* HfCu₂TeSe₂ [#12]: r2SCAN electron effective mass 0.80 m_0